With PBEsol, we obtain for PtHgF₆ (R-3) (+1.6% uniaxial strain along [0001]) a mean atomic volume of 14.2 Å³/atom. With r2SCAN, we obtain for Nb₅AlC₂ (P-6m2) a mean atomic volume of 14.9 Å³/atom. Calculations on BiGa₂AlN₄ (Fmm2) with MACE-MPA-0 (machine-learned potential) yield a mean atomic volume of 13.3 Å³/atom. Calculations on SrYAgSe₃ (Cmcm) (+1% biaxial strain in the (100) plane) with PBEsol yield a mean atomic volume of 25.0 Å³/atom.